DFT results

1. free-standing α-Al2O3(10-10) thin film (corundum, R-3c, 8 cation layers), indexed on a 4.8 × 4.8 × 13.0 Å cell, 2×1 cell, bare, doped with 2 Mg for Al and 1 O vacancy per 123 Å² cell, dopants in the middle layers: r2SCAN+rVV10 (remark: not checked against measurements) mean effective coordination number of Mg 5.25, mean bond length of Mg 2.053 Å, mean Bader charge of Mg 1.69 e, shortest distance from Mg to Mg 4.74 Å, shortest distance from Mg to O vacancy 1.88 Å, mean change in the bond vectors far from the dopants 0.07 Å